Calculated properties

Mg₃Sc₄Ru (space group #123), (110) facet, 6.8 Å slab | r²SCAN | surface energy γ 1.3 J m-2
ordered CdS₀.₂Se₀.₈ (space group #82), (100) facet, 9.5 Å slab | r²SCAN | surface energy γ 0.7 J m-2
GaAl4AsSb4 (space group Imm2), (100) surface, 4.3 Å film | r2SCAN+SOC (remark: doubtful: it includes the strain energy of another functional's geometry) | surface energy γ 0.5 J m-2
YPtGa₄ (space group #63), (110) facet, 12.2 Å slab | GAM (remark: doubtful: it includes the strain energy of another functional's geometry) | surface energy γ 1.1 J m-2